Simulation summary

Nb4InC3 (P6_3/mmc), zirconium substituting for niobium (6-fold site), doped with 4.17% zirconium
functional: PBEsol
electronic DOS in a window of about ±0.4 eV centered on the Fermi energy: 0.257 states/eV per atom

GaAlO3 (0001) surface (R-3), 13.4 Å thick layer
functional: LDA
ionisation energy: 6.94 eV

InAlO3 (R3m)
functional: PBE+D3(BJ)
calculated widest band gap in the vicinity of the Fermi level: 2.146 eV
calculated energy of the lowest unoccupied state relative to the highest occupied state: 2.146 eV

MgGeN2 (magnesium germanium nitride) (R-3m), sulfur substituting for nitrogen, sublattice concentration 1/14
functional: r2SCAN
substitutional energy: 3.23 eV

Ca2NCl (calcium nitride chloride) (P-3m1), carbon substituting for nitrogen, sublattice concentration 1/9
functional: PBE
net spin magnetic moment per cell: 1 Bohr magnetons
maximum local spin moment: 0.556 Bohr magnetons

pyrite cobalt disulfide
functional: PBEsol
electronic DOS in a window of about ±0.4 eV centered on the Fermi energy: 0.586 states/eV per atom
DOS spin polarization near E_F: 21.48 %
maximum local spin moment: 0.684 Bohr magnetons
measured: ordered moment 0.882 μB (pyrite type, single crystal, for Co, 20 K, unpolarised neutron diffraction)

NaTaO3 (sodium tantalate) (Cmcm), (100) facet, 14.4 Å thick layer
functional: PBE
surface energy: 0.27 J m-2

TaNb2C3 (10-10) surface (P-3m1), 10.9 Å thick layer
functional: PBE
remark: doubtful: it includes the strain energy of another functional's geometry
surface energy: 3.20 J m-2

ordered Ga0.25Al0.75As (010) surface (Cm), 4.0 Å thick layer
functional: HSE06@PBE
ionisation energy: 6.10 eV

GaFe3O6 (R3)
functional: r2SCAN+rVV10
remark: doubtful: it includes the strain energy of another functional's geometry
ΔE_mix vs. R-3c Fe2O3 and R-3c Ga2O3: -76.81 meV/atom

BPS2O2 (C2)
functional: r2SCAN
remark: doubtful: it includes the strain energy of another functional's geometry
ΔE_mix vs. I-4 BPO4 and I-4 BPS4: 152.3 meV/atom

WSeTe (P6_3mc), 2D slab, 3 layers thick
functional: PBE+D3(BJ)
remark: doubtful
electron affinity: 5.01 eV